transition-state theory on r²SCAN+rVV10 run on Bi monomer on Cu(100) (remark: this method missed its lab check on barriers; the prefactor is assumed, and may be tenfold off) finished: rate per path of the adatom exchange mechanism with a surface-layer atom at 25 °C = 3.6e-06 s⁻¹, rate per path of the adatom exchange mechanism with a surface-layer atom at 100 °C = 0.013 s⁻¹, rate per path of the adatom exchange mechanism with a surface-layer atom at 250 °C = 140 s⁻¹, rate per path of the adatom exchange mechanism with a surface-layer atom at 400 °C = 25000 s⁻¹
r²SCAN run on amorphous In-Ga-Zn oxide (In:Ga:Zn = 2:3:1), Ga atom (bonded to 4 O; 3.90 Å from the defect) (the lower in shift of 2 such) at an O vacancy (charge 0; the missing O was bonded to 1 In and 2 Ga; nearest metals Ga at 1.7 Å, Ga at 1.8 Å, In at 2.6 Å, In at 3.2 Å and Zn at 3.5 Å) (remark: not checked against measurements; a learned potential made the glass; with the core hole its sign may differ) finished: initial-state Ga 1s core-level binding energy shift relative to the Ga average in the defect-free film = -0.18 eV, initial-state chemical shift of the Ga 1s XPS binding energy from the same atom's defect-free value = 0.00 eV
r²SCAN-D4/SMD//B3LYP-D4 run on Ti–O bond cleavage in Ti(OH)3-OTi(OH)3 (a cluster model of TiO2) by HF in aqueous solution, 1 further explicit water, etchant at 1 mol/L, a path on which the metal first binds the new group (remark: this method missed its lab check; in ωB97M-V/SMD it lies below a neighboring minimum, so is no barrier from that side; includes the metal's uptake of water; the metal may hold too few waters; forms with a further bridge, which can be much lower, were left out) finished: Gibbs energy of activation for TS1 measured from the separated reactants (Ti-F formation and H transfer, 25 °C) = 5.7 kJ/mol
r²SCAN+rVV10 + harmonic transition-state theory on rescaled r²SCAN geometries and vibrations run on tetragonal Nb4N3 [I4/mmm, tetragonal], diffusion of interstitial B, on the way B takes a site of N and pushes that atom out, in the slowest direction, along [001] (remark: not checked against measurements; a lower path may have been missed) finished: log₁₀ D (D in m²/s) at 100 °C = -68.4, log₁₀ D (D in m²/s) at 400 °C = -39.9, log₁₀ D (D in m²/s) at 800 °C = -26.8, diffusion Ea (local Arrhenius slope, 400 °C) = 4.72 eV, log10 of the diffusion pre-exponential factor D0 (m²/s) at 400 °C = -4.6
r²SCAN run on amorphous In-Ga-Zn oxide (In:Ga:Zn = 2:1:3), In atom (bonded to 5 O; 2.96 Å from the defect) at an O vacancy with one H 3.7 Å away (charge +1; as H on metal; the missing O was bonded to 3 In and 2 Zn; the metals nearest to the vacant site are Zn at 2.2 Å, In at 2.2 Å, In at 2.3 Å, In at 2.5 Å and Zn at 2.5 Å) (remark: such values missed their lab check, which had only other elements; a learned potential made the glass) finished: ¹¹⁵In NMR quadrupolar coupling parameter C_Q = 147 MHz, quadrupole asymmetry parameter η = 0.15
LAK with a full core hole on r²SCAN geometries run on a-In–Ga–Zn–O with cation ratio In:Ga:Zn = 1:4:1, O atom (neighbours Ga at 1.92 Å (which has 4 O), Zn at 1.95 Å (4 O), Ga at 2.00 Å (5 O), Ga at 2.01 Å (4 O); 2.87 Å from the defect) at an O vacancy (charge 0; the missing O was bonded to 2 Ga; nearest metals Ga at 1.7 Å, Ga at 1.7 Å, Zn at 2.7 Å, Ga at 2.9 Å and Zn at 3.1 Å), 1 eV broadening, energy scale calibrated to ZnO's measured peak (remark: not checked against measurements; a learned potential made the glass) finished: O K-edge XANES peak height (absolute cross section, peak 1 of 2) = 1.15 Mb, O K-edge XANES peak height (absolute cross section, 2nd of 2 peaks) = 0.80 Mb
r²SCAN on HSE06 geometries run on monoclinic ZrO2, Cl(O)-Ta(Zr) complex, charge +1, spin 1/2, on the O site with 3 Zr at a mean 2.09 Å, about C1 symmetry, nucleus: Zr with 7 O at 2.04 to 2.32 Å, 4.0 Å from the atom with the most spin (remark: not checked against measurements) finished: e²qQ/h (⁹¹Zr) = -23.3 MHz
r²SCAN run on a-In–Ga–Zn–O with cation ratio In:Ga:Zn = 5:1:6, O atom (neighbours Ga at 1.89 Å (which has 4 O), In at 2.16 Å (4 O), In at 2.30 Å (5 O), In at 2.39 Å (5 O); 2.77 Å from the defect) at interstitial H (charge -1; as H on metal; nearest metals Zn at 1.6 Å, In at 2.0 Å, In at 3.3 Å, In at 3.3 Å and Zn at 3.4 Å) (remark: not checked against measurements; a learned potential made the glass; usually not the lowest form at this charge; without the cell's charged background, about 0.2 eV higher per unit of positive charge; with the core hole its sign may differ) finished: initial-state O 1s core-level binding energy shift relative to the O average in the defect-free film = 0.20 eV, initial-state chemical shift of the O 1s XPS binding energy from the same atom's defect-free value = 0.66 eV
HSE06 on r²SCAN geometries run on Ga2O3 in the amorphous state, Ga atom (bonded to 5 O; 3.82 Å from the defect) at interstitial H (charge -1; as a hydroxyl; nearest metals Ga at 2.4 Å, Ga at 2.4 Å, Ga at 2.9 Å, Ga at 3.3 Å and Ga at 3.4 Å) (remark: such values missed their lab check; a learned potential made the glass; metals trap two of the electrons; includes a lasting rearrangement of the glass) finished: NQCC C_Q for Ga-71 = -25.4 MHz
harmonic transition-state theory on optB88-vdW//rev-vdW-DF2 run on reaction Al(EtCp)(CH3)* → Al(EtCp)* + CH3* on Al/Ru-terminated RuAl(110) (remark: the same calculation in rev-vdW-DF2 missed its lab check on barriers; an adsorbate's ring lies on the surface, and has nearly left its metal) finished: 200 °C forward rate constant, log10(k/s⁻¹) = 6.1, 300 °C forward rate constant, log10(k/s⁻¹) = 7.1, 400 °C forward rate constant, log10(k/s⁻¹) = 7.8
HISS run on HfSiO4/Si(001) interface with a nearby oxygen vacancy, 4.0 Å into the amorphous HfSiO4 from interface 1, the upper (001) face of Si against HfSiO4, at a site bonded to 2 Hf + 1 Si (remark: one site in one model; shallow levels aren't counted; includes a wider rearrangement of the stack; a nearby site is lower; a lower state of another sort isn't counted; the defect moves or rebonds away from this site; a lower structure may be missing) finished: stable charge state q for EF = EV (Si) = 2 e, stable defect charge at the n-type limit of the Si gap (EF = E_CBM) = 0.00 e
rev-vdW-DF2 run on β-Si3N4(0001) with 6.0 NH2 and 6.0 NH per nm², band of the antisymmetric N-H stretch of weakly hydrogen-bonded NH2 bonded to Si (one mode per cell) at the reacting site after the step N-H* + N-Hf(NH2)3* → (N)2Hf(NH2)2* + NH3 (earlier: HfCl4 binds at N-H and loses Cl as HCl, then NH3 replaces the grafted group's Cl with NH2, releasing HCl (three times)), 1.5 nm² cell (remark: the product may have lower forms) finished: ⟨d⟩ of the stretching bonds = 1.020 angstrom
r²SCAN+rVV10 run on (001)-oriented polar orthorhombic Hf0.5Zr0.5O2 (space group Pca2_1) between short-circuited tantalum-terminated TaN(111) electrodes, 8 cation planes thick, ordered alloy, rock-salt TaN strained to fit the film, abrupt single-domain model, polarization counted from cubic fluorite, with 1/2 O removed for each outermost cation at its top interface, polarized away from the top interface, planes counted from the interface that the polarization points away from (remark: not checked against measurements; an electrode reconstructed) finished: average cation charge from Bader analysis in cation layer 7 = 2.66 e, average cation charge from Bader analysis in cation layer 8 = 2.17 e
PBEsol ΔSCF on r²SCAN+rVV10 geometries run on α-cristobalite SiO2(101) with 4.9 Q³ silanols/nm², surface O atom (bonded to Si, and to Sb of the adsorbate; 0.4 Å below the adsorbate-free surface's top heavy atom) beside the adsorbed product of the step O-Sb(OEt)2* + Te(SiMe3)2 → O-Sb(OEt)(Te(SiMe3))* + SiMe3(OEt) (earlier: Sb(OEt)3 binds at O-H and loses OEt as EtOH), coverage 0.61 per nm² (remark: its lab check passed, but had no case like this; the product may have lower forms; less sure, as electrons probably drifted into a level that the hole pulls down) finished: EB(O 1s) (adsorbate-free surface E_vac = 0, calibrated to one experimental line) = 536.80 eV, O 1s binding energy shift relative to the substrate peak = -1.14 eV
PBEsol ΔSCF on HSE06 geometries run on Al2O3 on the In-terminated InP(001) surface, O atom (bonded to 2 Al at 1.80 to 1.81 Å and 1 In at 2.25 Å; 2.3 Å from the defect's centre; 1.1 Å into the amorphous Al2O3 from the interface) at an In dangling bond (backed by two P and one O) (charge +1; 0.6 Å into the InP from the interface) in a stack (remark: atoms' shifts narrowly missed their lab check; one small model of the interface; the defect has rebonded away from its first site) finished: O 1s core-level shift with respect to the mean binding energy in the interior of a-Al2O3 without the defect = -0.21 eV, initial-state O 1s CLS vs. the mean line of the defect-free a-Al2O3 interior = 0.66 eV, final-state relaxation component of the oxygen 1s photoemission shift from the average line inside the amorphous Al2O3 before the defect is introduced = -0.87 eV
RPBE on r²SCAN geometries run on Re [P63/mmc], Hf migration by the vacancy mechanism, on Re's site, paired with a vacancy of Re (remark: the same calculation in r2SCAN missed its lab check on differences between solutes) finished: Q with thermal equilibrium vacancies = 4.23 eV, activation energy of diffusion at a fixed vacancy concentration = 1.10 eV
r²SCAN run on amorphous In-Ga-Zn oxide (In:Ga:Zn = 3:2:1), O atom (bonded to 1 In, 2 Ga and 1 Zn; 3.40 Å from the defect) at interstitial H (charge +1; as a hydroxyl; nearest metals Zn at 2.4 Å, In at 2.6 Å, Zn at 2.8 Å, Ga at 3.2 Å and Ga at 3.4 Å) (remark: such values missed their lab check; a learned potential made the glass) finished: C_Q(¹⁷O) = 2.42 MHz, quadrupole asymmetry parameter η = 0.30
PBEsol on HSE06 geometries run on amorphous Al2O3/amorphous InGaZn4O7 heterostructure, Mg on Zn's site with added H (charge +1; 2.2 Å into the amorphous InGaZn4O7 from the interface; nearest its centre are O at 1.7 Å, Zn at 2.2 Å and Mg at 2.2 Å) in a stack (remark: atoms' shifts narrowly missed their lab check; one small model of the interface) finished: change in initial-state O 1s binding energy caused by the defect at one atom 1.7 Å from its centre = -0.12 eV, change in initial-state Zn 2p binding energy caused by the defect at one atom 2.2 Å from its centre = 0.29 eV, initial-state O 1s core-electron binding energy shift (ΔCEBE) induced by the defect on one atom lying 2.5 Å from its centre, the lower in value of 2 classes at that radius = 0.21 eV, defect-induced initial-state O 1s binding-energy shift for one atom 2.5 Å from the defect center (higher-valued of 2 site types at that distance) = 1.16 eV, initial-state ΔBE(O 1s) due to the defect (avg. of 2 atoms, lower ΔBE of 2 site types 2.6 Å from defect center) = -0.09 eV, defect-induced initial-state O 1s binding-energy shift for one atom 2.6 Å from the defect center (higher-valued of 2 site types at that distance) = 0.27 eV
PBEsol on r²SCAN geometries run on Si at an W site in a-W50Si20N30, mean over sites (remark: not checked against measurements; a learned potential made the glass; some hops don't start from their lowest state; sites were chosen for an easy hop of the host's atom) finished: activation barrier for a jump into an adjacent vacant W site = 0.54 eV
DD-PBE0 on HSE06 geometries run on zinc-blende SiGe [F-43m, cubic], Fe(Si), an ordered alloy, charge -2, spin 2, about Td symmetry, nucleus: Ge with 3 Si at 2.38 to 2.39 Å and 1 Fe at 2.43 Å, 2.43 Å from the atom with the most spin, mean of 4 alike finished: ∫(ρ↑ − ρ↓) dV over the atom's Voronoi cell = 0.113 electrons
HSE06-D3(BJ)//r²SCAN+rVV10 run on OH/H-terminated Ge(100)-(2×1) (one of each per dimer, all OH on one side of the row), etch step (*Ge)2(*GeH)Ge(OH) + HF(g) → (*Ge)(*GeH)GeF(OH) + *GeH (HF breaking the Ge-Ge back bond), at the Ge that starts bonded to O at 1.80, Ge at 2.44, Ge at 2.45 and Ge at 2.52 Å, whose 2.44 Å bond breaks, 1.28 nm² cell (remark: its k-points omit Γ, so the gap may be too wide) finished: computed initial thin-slab band gap including surface states = 1.77 eV, E_HOMO (slab, before reaction, vs. vacuum) = -5.32 eV, LUMO level of the slab before the etch step (E_vac = 0) = -3.55 eV, computed thin-slab band gap including surface states at the transition state = 1.62 eV, computed Eg of the thin slab with adsorbed products, surface states included = 1.79 eV
r²SCAN run on amorphous SiO2 between Mo(110) electrodes with 1.8 more O per nm², Mo atom (bonded to 1 O at 2.36 Å, 8 Mo at 2.52 to 3.05 Å and 1 La at 3.10 Å; bonded to the added La; in the electrode's outer plane) at La on Mo's site (1.6 Å into the amorphous SiO2 from the electrode's outer plane) in a stack (remark: one small model of the interface; the stack has a lower, rebuilt form; includes a wider rearrangement of the stack; atoms move off their sites) finished: ground-state QTAIM charge of Mo = -0.05 e
harmonic transition-state theory on rev-vdW-DF2 run on reaction Ni(tmeda)Cl2* → Ni(tmeda)Cl* + Cl* on Al/Ni-terminated NiAl(110) precovered with 21.9 Ni per nm², 1.64 nm² cell, tmeda: tetramethylethylenediamine (remark: this method missed its lab check on clean surfaces' barriers; may be too fast, as any rise to the separated fragments isn't counted; further bonds break past the saddle) finished: log10 of the reaction probability per incident gas molecule at 300 °C = 0.0
r²SCAN+rVV10 on rev-vdW-DF2 geometries run on clean alpha-Al2O3 (1-102), ordered monolayer of the amine C18H39N (R-NH2 → RNH2*, R = octadecyl), 2.74 molecules per nm², 2 per cell (remark: this kind of calculation missed its lab check; such changes were mostly too negative) finished: work function shift relative to the uncoated surface, from the vacuum potential step in the absence of band bending = -1.84 eV
RPBE//rev-vdW-DF2 run on the reaction Si3H8* → SiH3SiH2SiH2* + H* on Si-terminated NbSi2(10-12) precovered with 7.8 CH3 per nm², 1.53 nm² cell (remark: the surface itself rearranges; may include a further rebuilding of the surface; getting through the layer probably has a higher barrier) finished: apparent activation barrier, referenced to the gas-phase reactant = 0.96 eV
PBEsol on HSE06 geometries run on monoclinic HfO2 [P21/c], S on O's site next to a vacancy of O, charge +1, spin 1/2, on the O site with 3 Hf at a mean 2.08 Å and the O site with 3 Hf at a mean 2.08 Å, about C1 symmetry, nucleus: Hf with 6 O at 2.03 to 2.24 Å and 1 S at 3.24 Å, 3.43 Å from the atom with the most spin (remark: hardly checked against measurements for such a metal; the orbital term is left out, and may be large; the isotropic part lacks core polarization) finished: A_iso(¹⁷⁷Hf) = 130 MHz, ¹⁷⁷Hf dipolar HFC A_dip (A∥ = A_iso + 2A_dip) = 9.42 MHz
dielectric-dependent range-separated hybrid r²SCAN run on substitutional Ti at the Mo site in a freestanding 2H-MoS2 monolayer under a tensile biaxial strain of 4% (remark: such values missed their lab check) finished: (0/1-) defect level above the top of the valence band = 0.88 eV, (0/1-) defect level below the bottom of the conduction band = 0.87 eV, absolute (0/-1) transition level (vacuum level = 0) = -5.48 eV, (1-/2-) defect level above the top of the valence band = 1.83 eV, (1-/2-) defect level below the bottom of the conduction band = -0.07 eV, absolute (-1/-2) transition level (vacuum level = 0) = -4.53 eV
binary-encounter-Bethe (BEB) theory on G0W0 levels//ωB97X-D3(BJ) run on gaseous S2, name: disulfur (remark: not checked against measurements) finished: 70 eV total electron ionisation (EI) cross-section = 7.35 Å², 100 eV total electron ionisation (EI) cross-section = 6.84 Å², 200 eV total electron ionisation (EI) cross-section = 5.08 Å², 500 eV total electron ionisation (EI) cross-section = 2.83 Å², 1000 eV total electron ionisation (EI) cross-section = 1.67 Å²
HSE06 run on C [Fd-3m], Cd on C's site, charge -1, spin 1/2, about C3v symmetry, nucleus: C with 3 C at 1.49 Å and 1 Cd at 1.94 Å, with the most spin finished: isotropic HFCC for ¹³C = 71.6 MHz, ¹³C anisotropic hyperfine parameter b (A∥ = a + 2b) = 56.0 MHz, ∫(ρ↑ − ρ↓) dV over the atom's Voronoi cell = 0.451 electrons, site-projected net spin of s character (PAW sphere) = 0.020 electrons, p-projected spin magnetization within the atom's PAW sphere = 0.303 electrons
r²SCAN run on a-In–Ga–Zn–O with cation ratio In:Ga:Zn = 4:1:1, O atom (bonded to 2 In and 1 Zn; to 2 In and 1 Ga without the defect; 1.54 Å from the defect) at an O vacancy (charge +2; the missing O was bonded to 2 In and 1 Zn; nearest metals Zn at 1.9 Å, In at 1.9 Å, In at 2.3 Å, In at 3.1 Å and In at 3.2 Å) (remark: such values missed their lab check; a learned potential made the glass; the sign means little, as η is near 1) finished: C_Q(¹⁷O) = 5.10 MHz, quadrupole asymmetry parameter η = 0.97
HSE06 run on HfZrO4 [Pc, monoclinic], Mg(Hf)-V(O) complex, on the O site with 2 Hf + 1 Zr neighbours at a mean 2.11 Å, net spin 1 μB at charge -1 and 0 μB at charge -2, in a metastable form at charge -2 finished: generalised configuration coordinate offset ΔQ between the -1 and -2 charge states = 2.50 amu^½ Å, peak atomic displacement for the -1/-2 charge-state pair = 0.17 angstrom
PBEsol run on H diffusion along the coincidence interface of Mo(110) with TiN(001), matched at 12:10 surface cells, rotated by 26.2°, TiN strained by -1.9% and -4.1% (remark: the same calculation in r2SCAN missed its lab check; an idealized interface) finished: energy of the segregated solute minus that at its most stable site in bulk Mo = -1.02 eV